{"compound": "VCl4 on α-cristobalite SiO2(101) with 4.9 single silanols per nm²", "system": "coverage 0.61 per nm², intact", "method": "HSE06-D3//r²SCAN+rVV10", "remark": "the same calculation in r2SCAN+rVV10 missed its lab check", "adsorption energy (negative if bound) [eV]": -0.72}
{"compound": "pristine (0001) facet of Ru", "system": "ordered monolayer of the sulfonic acid C4H10O3S (R-SO3H → RSO3* + ½ H2, R = butyl), 3.17 molecules per nm², 1 per cell", "method": "optB88-vdW on rev-vdW-DF2 geometries", "remark": "this kind of calculation missed its lab check; such changes were mostly too negative; noisy by about 0.05 eV", "change in work function on coating [eV]": -2.35}
{"compound": "wurtzite zinc monoxide", "space_group": "P63mc", "system": "Mo at an interstitial site (Mo_{i})", "method": "HSE06", "remark": "the guest may have taken a host atom's site; this charge state isn't settled", "distance from the Mo atom to its nearest neighbour, O (charge +6) [Å]": 1.78, "distance from the Mo atom to its nearest neighbour, O (charge +5) [Å]": 1.80, "distance from the Mo atom to its nearest neighbour, O (charge +4) [Å]": 1.87}
{"compound": "bare Mo(110)", "system": "Mo(CO)6 adsorbed on a full inhibitor layer of bis(dimethylamino)dimethylsilane (bound by SiMe2(NMe2)2 → SiC6H17N2* + ½ H2; 2.0 per nm²), less one molecule per cell,, 1.54 nm² cell", "method": "optB88-vdW//r²SCAN+rVV10", "remark": "not checked against measurements", "molecular adsorption energy (negative if bound) [eV]": -0.75}
{"compound": "gas-phase reaction CH4 → CH3 + H", "method": "PBE0-D3(BJ)", "C-H distance to the leaving ligand in the reactant [Å]": 1.089, "total Wiberg-Mayer bond order to the leaving ligand": 0.96, "relaxed force constant of the bond that breaks [N/m]": 538, "Bader charge on the leaving ligand in the reactant [e]": 0.00, "electronic dissociation energy to unrelaxed fragments [kJ/mol]": 488}
{"compound": "adsorbed molybdenum cluster of 6 atoms on single-layer WSe2", "system": "lowest form found, unreacted with the surface", "method": "PBEsol", "remark": "the same calculation in r2SCAN+rVV10 missed its lab check; rests on an intact structure that is metastable against reacting with the surface", "energy to split into adsorbed clusters of 4 and 2 atoms [eV]": 5.43}
{"compound": "substitutional nitrogen impurity (N_O) in amorphous In-Ga-Zn-O of composition In:Ga:Zn = 3:1:2", "system": "at an O site originally bonded to Ga at 1.95 Å, In at 2.08 Å, In at 2.19 Å, In at 2.27 Å, Fermi level at the conduction band minimum, against ½N2 and ½O2", "method": "HSE06", "remark": "a learned potential made the glass; not checked against measurements, and a related check on crystals missed; a single hole may be bound too weakly; one site in one model", "formation energy (charge 0) [eV]": 4.56}
{"compound": "gaseous GeF4(AsH3)", "method": "PBE0-D3(BJ)", "dipole moment [D]": 1.47, "HOMO energy [eV]": -8.26, "calculated HOMO-LUMO gap [eV]": 6.41, "zero-point energy [kJ/mol]": 85.7, "standard entropy at 298 K [J/(mol K)]": 423, "harmonic wavenumber of the strongest infrared band [cm-1]": 790}
{"compound": "initially bare Ge(100), with buckled dimers (p(2×2)), after adsorbing 4.7 F per nm²", "system": "reaction F(g) → F(surface), 1.28 nm² cell", "method": "r²SCAN+rVV10", "remark": "this method missed its lab check on metals", "mean reaction energy (from zero up to this coverage) [eV]": -4.63}
{"compound": "amorphous In-Ga-Zn oxide (In:Ga:Zn = 1:4:1)", "system": "Ga atom (bonded to 4 O; 3.79 Å from the defect) at an O vacancy (charge +2; the missing O was bonded to 3 Ga; nearest metals Ga at 2.0 Å, Ga at 2.1 Å, Ga at 2.2 Å, Ga at 2.9 Å and Ga at 3.5 Å)", "method": "LAK on r²SCAN geometries", "remark": "such values missed their lab check; a learned potential made the glass; includes a lasting rearrangement of the glass; the sign means little, as η is near 1", "quadrupole coupling C_Q of ⁷¹Ga [MHz]": 14.2}
{"compound": "aqueous cleavage of the Si-N bond of Si(OH)2-NH in the ring Si(OH)2NH(SiH2NH)2 (a cluster model of silicon nitride) by F⁻", "system": "3 further explicit waters, etchant at 1 mol/L, associative path", "method": "ωB97M-V/SMD//B3LYP-D4", "remark": "this method missed its lab check", "electronic energy of the reactant complex relative to the separated reactants [kJ/mol]": -56.4, "electronic energy of the first transition state relative to the separated reactants (Si-F forms) [kJ/mol]": -36.2, "electronic energy of the first intermediate relative to the separated reactants (adduct) [kJ/mol]": -44.3, "electronic energy of the second transition state relative to the separated reactants (H transfer) [kJ/mol]": -5.2, "electronic energy of the second intermediate relative to the separated reactants (adduct) [kJ/mol]": -21.4, "electronic energy of the third transition state relative to the separated reactants (Si-N breaks and H transfer) [kJ/mol]": -15.8}
{"compound": "a-Al2O3 surface at a coverage of 7.2 OH/nm²", "system": "band of the Al-O stretch of OH bonded to Al (mixed with the motion of the slab's own bonds; one mode per cell) at the reacting site before the step O-H* + SiMe3(NMe2) → O-SiMe3* + HNMe2, 1.1 nm² cell", "method": "PBEsol", "remark": "not checked against measurements; one small patch, and a learned potential made the glass", "infrared intensity (per cell, field normal to the surface) [km/mol]": 29}